Simulation summary

r2SCAN+rVV10 gives Sn2SeS (space group P21/m) a shear elastic modulus of 21 GPa and a Young's modulus (Y) of 51 GPa.

r2SCAN+U predicts that In3CrO6 (space group R-3) has a shear elastic modulus of 72.1 GPa and a Young's modulus (Y) of 191 GPa.